Calculated properties

crystal; system; functional; remark; result
gaseous MnCp(CO)2(PF3); name: dicarbonyl(cyclopentadienyl)(trifluorophosphine)manganese; G0W0@ωB97X-D3(BJ)//ωB97X-D3(BJ); not checked against measurements; "binding energy of occupied level 13 (counted from the highest, with levels of like energy grouped) 15.8 eV; binding energy of occupied level 14 (counted from the highest, with levels of like energy grouped) 17.1 eV; binding energy of occupied level 15 (counted from the highest, with levels of like energy grouped) 18.2 eV; binding energy of occupied level 16 (counted from the highest, with levels of like energy grouped) 18.3 eV; binding energy of occupied level 17 (counted from the highest, with levels of like energy grouped) 18.4 eV; binding energy of occupied level 18 (counted from the highest, with levels of like energy grouped) 18.8 eV"
gaseous MoCp(allyl); name: (allyl)(cyclopentadienyl)molybdenum; G0W0@ωB97X-D3(BJ)//ωB97X-D3(BJ); "not checked against measurements; a ground state's spin is unsure"; "binding energy of occupied level 13 (counted from the highest, with levels of like energy grouped) 15.5 eV; binding energy of occupied level 14 (counted from the highest, with levels of like energy grouped) 17.7 eV; binding energy of occupied level 15 (counted from the highest, with levels of like energy grouped) 17.9 eV; binding energy of occupied level 16 (counted from the highest, with levels of like energy grouped) 18.2 eV; binding energy of occupied level 17 (counted from the highest, with levels of like energy grouped) 20.9 eV; binding energy of occupied level 18 (counted from the highest, with levels of like energy grouped) 22.7 eV"
gaseous InFBr; name: bromofluoroindium; G0W0@ωB97X-D3(BJ)//ωB97X-D3(BJ); not checked against measurements; binding energy of occupied level 13 (counted from the highest, with levels of like energy grouped) 34.5 eV
gaseous Si(nPr)Cl3; name: trichloro(propyl)silane; G0W0@ωB97X-D3(BJ)//ωB97X-D3(BJ); -; binding energy of occupied level 13 (counted from the highest, with levels of like energy grouped) 17.6 eV
gaseous TiCpMe3; name: (cyclopentadienyl)trimethyltitanium; G0W0@ωB97X-D3(BJ)//ωB97X-D3(BJ); not checked against measurements; binding energy of occupied level 13 (counted from the highest, with levels of like energy grouped) 27.3 eV